Mg2GeSiO6 (Cc) by vdW-DF-C09 (remark: doubtful: it includes the strain energy of another functional's geometry) => heat of formation -2.7 eV atom⁻¹
ScPdCu4 (F-43m) by PET-OMat-S (machine-learned potential) => heat of formation -0.3 eV atom⁻¹
La2Pt2SiGe3 (Amm2) by rev-vdW-DF2 (remark: doubtful: it includes the strain energy of another functional's geometry) => heat of formation -1.0 eV atom⁻¹
Li2AgPSe4 (I-42m) by PBEsol+D3(BJ) => heat of formation -0.5 eV atom⁻¹
lithium cobalt germanide LiCo6Ge6 (P6/mmm) by MACE-MPA-0 (machine-learned potential) => heat of formation -0.3 eV atom⁻¹
barium bismuth sulfide Ba4Bi2S (I4/mmm) by DFT-LDA => heat of formation -1.3 eV atom⁻¹
hafnium platinum selenide Hf3Pt2Se10 (C2/m) by rev-vdW-DF2 => heat of formation -0.9 eV atom⁻¹
Ca2La2InSnGe4 (P2/m) by DFT (PBEsol) => heat of formation -0.7 eV atom⁻¹